Simulation summary

gaseous CoClBr2⁺, quartet, rearranged, cation of: dibromochlorocobalt
functional: ωB97X-D3(BJ)
zero-point energy: 0.073 eV

InP (F-43m), under uniaxial strain perpendicular to (100), in-plane lattice parameters fixed
functional: HSE06 on r2SCAN geometries
remark: not checked against measurements
ideal strength in uniaxial strain (estimated at r2SCAN's peak strain): 20.7 GPa

one Ag-for-Al substitution 5.8 Å deep in RuAl(100) with Al termination
functional: rev-vdW-DF2
height of Ag above the clean surface's top atoms: -5.77 Å
displacement of Ag from the lattice site: 0.02 Å
distance from Ag to the nearest Ru: 2.63 Å
distance from Ag to the nearest Al: 2.98 Å
Bader charge of Ag: -0.19 e
largest displacement of a host atom: 0.06 Å

TiSi2 (Fddd), free-standing 1.7 nm thick (001) film, with a the shortest axis and c the longest, 8 atomic layers, 300 K, current along [1-10], by projection on atomic spheres
functional: r2SCAN meta-GGA
share of the ballistic conductance (layer 1 from the top, Ti/Si): 19.2 %
share of the ballistic conductance (layer 2 from the top, Ti/Si): 10.0 %
share of the ballistic conductance (layer 3 from the top, Ti/Si): 10.7 %
share of the ballistic conductance (layer 4 from the top, Ti/Si): 10.1 %

hydroxylated m-HfO2(001) with 7.6 bridging OH/nm², band of the bend of OH bonded to two Hf (the 3rd highest in wavenumber of 5 such; 4 modes per cell) at the reacting site after the step O-H* + HfCl4 → O-HfCl3* + HCl, simulation cell of 1.1 nm²
functional: r2SCAN+rVV10
remark: such values missed their lab check in r2SCAN+rVV10; the product may have lower forms
harmonic wavenumber (intensity-weighted mean): 753 cm-1
harmonic wavenumber with D in place of H: 582 cm-1

InSb (F-43m), antiphase boundary on (112), after sliding sideways from the ideal structure, mean of two inequivalent boundaries
functional: r2SCAN meta-GGA
expansion normal to the fault: 0.055 Å

O loss from adsorbed CO2 to give CO* and O* on β-Mo2N(001) with Mo/N termination
functional: harmonic transition-state theory on optB88-vdW//rev-vdW-DF2
remark: the same calculation in rev-vdW-DF2 missed its lab check on barriers; the barrier may be too low, as DFT didn't follow the whole path
log10 of the forward rate constant in s⁻¹ (200 °C): 7.5
log10 of the forward rate constant in s⁻¹ (300 °C): 8.5
log10 of the forward rate constant in s⁻¹ (400 °C): 9.2
log10 of the backward rate constant in s⁻¹ (300 °C, per site at unit coverages): 5.4
log10 of the reaction probability per collision from the gas (300 °C): 0.0

isolated neutral Co–Zn diatomic system, zero of energy at infinitely separated atoms, lowest electronic state obtained
functional: scalar-relativistic Hartree-Fock
remark: not checked against measurements
interaction energy (0.6 Å apart): 664.3 eV
interaction energy (0.7 Å apart): 391.5 eV
interaction energy (0.8 Å apart): 241.6 eV
interaction energy (0.9 Å apart): 149.8 eV
interaction energy (1 Å apart): 94.85 eV
interaction energy (1.1 Å apart): 61.28 eV

AlMe2Cl adsorbed on bare α-Al2O3(0001), coverage 0.73 per nm², intact
functional: r2SCAN+rVV10
remark: not checked against measurements
adsorption energy (against half a free [AlMe2Cl]2 molecule): -3.74 eV

adsorbed iridium cluster of 2 atoms on clean NiAl(110), lowest-energy geometry found, no chemical reaction with the support
functional: RPBE
remark: the same calculation in r2SCAN+rVV10 missed its lab check
binding energy per atom against isolated adatoms (positive if bound): 0.21 eV
energy to detach one atom as an isolated adatom: 0.41 eV
energy per atom relative to the bulk metal: 1.37 eV
binding energy per atom against free atoms (positive if bound): 5.16 eV

gaseous AuMe3(N2)
functional: ωB97M-V//PBE0-D3(BJ)
ground-state spin multiplicity: 1

amorphous HfO2 between W(110) electrodes, Hf atom (bonded to 4 O at 2.00 to 2.04 Å and 1 W at 3.18 Å; 2.5 Å into the amorphous HfO2 from the electrode's outer plane) in a stack
functional: LAK ΔSCF on r2SCAN geometries
remark: atoms' shifts narrowly missed their lab check; one small model of the interface; the stack has a lower, rebuilt form; a final state screened by an electron from the metal, up to 1 eV under the poorly screened one; the oxide's binding energies are probably too high
difference of the Hf 4f binding energy from that of gaseous HfF4 (the solid's counted from the Fermi level, and the gas's from the vacuum level): -9.33 eV

amorphous InGaZnO4 with a low mass density of 4.75 g cm⁻³, Ga atom (neighbours O at 1.80, 1.86 and 1.88 Å; nearest metal Zn at 2.79 Å; 1.78 Å from the defect) with the most spin in its sphere at an O vacancy (charge +1; the missing O was bonded to 2 In and 1 Ga; nearest metals Ga at 1.8 Å, In at 2.3 Å, In at 2.6 Å, Zn at 2.7 Å and Ga at 3.1 Å)
functional: r2SCAN meta-GGA
remark: a learned potential made the glass; this form is never the stable one in HSE06
net s spin on the atom (in its PAW sphere): 0.091 electrons
net p spin on the atom (in its PAW sphere): 0.098 electrons
net d spin on the atom (in its PAW sphere): 0.006 electrons

gas-phase dissociative ionization e⁻ + W(tBu)Cl5 → WCl5⁺ + tBu + 2 e⁻
functional: r2SCAN-D4//ωB97X-D3(BJ)
remark: not checked against measurements
thermochemical threshold energy at 0 K: 8.85 eV

Al(CH3)F adsorbed on the Al/Co-terminated CoAl(110) surface
functional: optB88-vdW//rev-vdW-DF2
remark: the same calculation in rev-vdW-DF2 missed its lab check
formation energy (against Al(s), CH4(g), HF(g) and H2(g)): -2.53 eV

the gas-phase oxygen transfer Ir(acac) + N2O → IrO(acac) + N2, acac: acetylacetonate
functional: ωB97M-V//ωB97X-D3(BJ)
Eckart tunneling factor at the highest transition state (100 °C, singlet path): 1
Eckart tunneling factor at the highest transition state (200 °C, singlet path): 1
Eckart tunneling factor at the highest transition state (300 °C, singlet path): 1
Eckart tunneling factor at the highest transition state (400 °C, singlet path): 1